Computed values

PBEsol run on CuSc3O (Cmcm) finished: ΔE_f = -1.39 eV per atom
r2SCAN run on AgCu2MnSe4 (Ama2) finished: ΔE_f = -0.30 eV per atom
r2SCAN run on CuSi (P63/mmc) finished: ΔE_f = 0.45 eV per atom
r2SCAN run on SnHf2S5Te (P3m1) (remark: doubtful: it includes the strain energy of another functional's geometry) finished: ΔE_f = -1.24 eV per atom